At the one-shot HSE06 on r2SCAN+rVV10 orbitals and geometries level, an unsupported (110) nanosheet comprising 6 cationic layers of t-HfO2 (P42/nmc) (Miller indices refer to a 3.6 × 3.6 × 5.2 Å cell, 1 O per 26 Å² cell on each surface replaced by 2 Cl each) (remark: not checked against measurements; the film left that phase as it relaxed, and what it became depends on the search) shows a surface excess energy per unit area, averaged over the top and bottom surfaces and referenced to the crystal and free HCl and H2O at 0 K of 0.605 J m⁻² and an excess energy over the bulk monoclinic (P21/c) polymorph and free HCl and H2O molecules at 0 K of 319.2 meV per cation.

At the one-shot HSE06 on r2SCAN+rVV10 orbitals and geometries level, an unsupported c-ZrO2(111) film (P-43m, 2 cation layers) (bare surfaces) (remark: not checked against measurements; the film left that phase as it relaxed, and what it became depends on the search) shows a surface excess energy per unit area relative to the parent crystal, averaged over both sides of 1.039 J m⁻² and an energy with respect to the bulk monoclinic (P21/c) phase of 857.7 meV per cation.